DFT results

| formula | system | functional | remark | saddle-point energy with respect to the gaseous reactant [eV] |
|---|---|---|---|---|
| N2H4* decomposition to NH2NH* and H* on the (10-15) face of ruthenium carrying 1.8 acetylacetonate groups per square nanometer | 1.69 nm² cell, acac: acetylacetonate | RPBE//rev-vdW-DF2 | any barrier to entering the layer is left out | -0.19 |
| surface reaction (CH3)3CNH2_ads → (CH3)3CNH_ads + H_ads on Mo(110) with 10.7 × 10¹⁴ cm⁻² of preadsorbed O | 1.12 nm² cell | r2SCAN+rVV10//rev-vdW-DF2 | the same calculation in rev-vdW-DF2 missed its lab check on clean surfaces' barriers; the layer has a lower arrangement that the search missed; the barrier may be too high, as the path starts above the reactants' lowest state; the layer rearranges into a higher form than its reference, and a lower one may exist; any barrier to entering the layer is left out | -0.16 |